revTPSS predicts that Br$_2$Cl$_4$Cs$_2$Hf [C2/m, no. 12] (remark: doubtful: it includes the strain energy of another functional's geometry) has an E$_{form}$ of -2.0 eV per atom.